We ran MACE-MPA-0 (machine-learned potential) on CrAg₅ (Cmmm) and found that its ΔHf is 0.17 eV per atom. When Ti₂VAu (Ama2) is calculated with PBEsol+SOC (remark: doubtful: it includes the strain energy of another functional's geometry), the ΔHf is -0.34 eV per atom.